crystal & space group & functional & remark & static dielectric constant \\
\hline
O$_{4}$SnTi & F$\bar{4}$3m & PBEsol & - & 5 \\
InN$_{4}$Sc$_{2}$Y & Pmm2 & PBEsol & doubtful & 59 \\